First-principles data

Compound & Symmetry & Case & measured & Functional & Remark & Result \\
\hline
RP Sr$_{2}$TiO$_{4}$ & - & +1% biaxially strained (001) film, I4/mmm structure, axes as in the high-symmetry RP parent cell, a ≤ b & - & DFT (PBEsol) & not checked against measurements & lattice parameter along the a axis 3.911 Å; unit cell parameter b 3.911 Å; c-axis lattice constant 12.416 Å; formula-unit volume 94.95 Å^3; average M–X–M angle between connected octahedra 180.0 degrees \\
polar orthorhombic (Pca21) Hf$_{0.5}$Zr$_{0.5}$O$_{2}$ with Ti on 6.25% of the cation sites & - & (111) film, in-plane biaxial strain +3%, a single quasi-random Hf$_{15}$Zr$_{15}$Ti$_{2}$O$_{64}$ configuration & - & r2SCAN+rVV10 & not checked against measurements & cell parameter a 5.331 Å; b-axis lattice parameter 5.084 Å; c-axis lattice parameter 5.090 Å \\
layered hexagonal (held flat) Al0.67Sc0.33N with Gd on 12.5% of the cation sites & - & stress-free, one quasi-random Al26Sc16Gd6N48 cell & - & r2SCAN meta-GGA & not checked against measurements & cell parameter a 3.522 Å; c-axis lattice parameter 4.461 Å \\
rock salt Al0.67Sc0.33N with compensating vacancies on 4.17% of the cation sites and compensating vacancies on 4.17% of the N sites & - & stress-free, one quasi-random Al30Sc16N46 cell & - & r2SCAN+rVV10 & - & cell parameter a 4.225 Å \\
anatase TiO$_{2}$:Y,P (1 Y and 1 P at Ti sites, 8-formula-unit cell) & - & configuration: lowest energy found, stress: zero, space group: Cm, axes: ideal anatase with a ≤ b & - & DFT (PBEsol) & not checked against measurements; the anatase cell is partly reconstructed & lattice parameter along the a axis 3.525 Å; unit cell parameter b 3.766 Å; c-axis lattice constant 10.387 Å; formula-unit volume 34.18 Å^3; greatest deviation of any interaxial angle from 90° 7.5 degrees \\
Al- and Nb-codoped o-HfO$_{2}$ (Pca2₁), Al at 6.25% and Nb at 6.25% of the cation sublattice & - & (001) film, in-plane biaxial strain -2%, a single quasi-random Hf$_{28}$Al$_{2}$Nb$_{2}$O$_{64}$ configuration & - & r2SCAN meta-GGA & not checked against measurements & cell parameter a 5.152 Å; b-axis lattice parameter 4.891 Å; c-axis lattice parameter 5.100 Å \\
Mo2N & I41/amd & - & a = 4.204 Å (β, tetragonal) & DFT (PBEsol) & the lattice has imaginary phonons at 295 K in one or more functionals & unit-cell edge length a 4.2139 Å; c-axis lattice parameter 7.953 Å \\
anatase TiO$_{2}$ with 1 Ti replaced by Sn in a supercell of 8 formula units & - & space group P-42m, zero stress, ideal anatase axes with a ≤ b & - & DFT (PBEsol) & not checked against measurements & lattice parameter along the a axis 3.787 Å; unit cell parameter b 3.787 Å; c-axis lattice constant 9.752 Å; formula-unit volume 34.97 Å^3 \\
h-BN-like Al$_{0.67}$Sc$_{0.33}$N with 4.17% Lu substitution on the cation sublattice, layers constrained to be planar & - & σ = 0, single SQS configuration, Al$_{30}$Sc$_{16}$Lu$_{2}$N$_{48}$ & - & DFT-LDA & not checked against measurements & cell parameter a 3.429 Å; c-axis lattice parameter 4.266 Å \\
zinc-blende-type AlN alloyed with Er at a cation fraction of 41.7% & - & σ = 0, single SQS configuration, Al$_{28}$Er$_{20}$N$_{48}$ & - & r2SCAN meta-GGA & not checked against measurements & cell parameter a 4.711 Å \\
wurtzite Al$_{0.67}$Sc$_{0.33}$N with Hf on 4.17% of the cation sites and C on 4.17% of the anion sites & - & σ = 0, single SQS configuration, Al$_{30}$Sc$_{16}$Hf$_{2}$C$_{2}$N$_{46}$ & - & HSE06 hybrid DFT & not checked against measurements & cell parameter a 3.304 Å; c-axis lattice parameter 4.950 Å \\
wurtzite Al0.67Sc0.33N with P on 8.33% of the anion sites & - & stress-free, one quasi-random Al32Sc16P4N44 cell & - & r2SCAN+rVV10 & not checked against measurements & cell parameter a 3.317 Å; c-axis lattice parameter 5.093 Å \\